* Cu2InAlSe3S in P1, (100) surface, ending in Cu over Se, from the bulk band edges: hybrid DFT (HSE06) electron affinity χ 4.31 eV